DFT results

Calculations on a nitrogen-for-oxygen substitution (N_O) (next to 3 Hf) in PbHfO3 (space group P-1) (1/18 substitution) with r2SCAN yield an a of 4.018 Å, a cell length b of 5.850 Å, a c of 6.869 Å, an avg. dopant–NN distance (3 neighbors) of 2.117 Å and a per-atom volume change ΔV/V0 of -0.787 %.
Calculations on ZrSi2C3 (space group Pmm2) with AM05 yield a calculated ε(lowest unoccupied) − ε(highest occupied) of 0.026 eV.